First-principles data

Within rSCAN, monoclinic SnHfSiO6 (P2) (remark: doubtful: it includes the strain energy of another functional's geometry) is found to have an enthalpy of mixing ΔH_mix from the C222 end members SnSi2O6 and SnHf2O6 of -1.451 meV/atom.